We ran harmonic transition-state theory on RPBE//rev-vdW-DF2 on the surface reaction Ta(CH3)3Cl2_ad → Ta(CH2)(CH3)2Cl2_ad + H_ad on Si-terminated TaSi2(10-12) in the presence of 17.7 coadsorbed Ta per nm² (cell cross-section 1.53 nm^2) (remark: the layer has a lower arrangement that the search missed; may be too fast, as any rise to the separated fragments isn't counted) and found that its log10 of the reaction probability per collision from the gas (300 °C) is 0.0.